First-principles data

Cu3 P1 S4 (space group P-43m), lattice fixed to that of Cu3PSe4 / DFT-r2SCAN / density of states within about 0.2 eV of the Fermi level: 0.179 states/eV per atom
Al2 As1 In2 Sb3 (space group R3m), lattice fixed to that of In2Al2PSb3 / DFT-PBEsol / lowest optical phonon at the zone centre (negative if imaginary): 26.26 cm⁻¹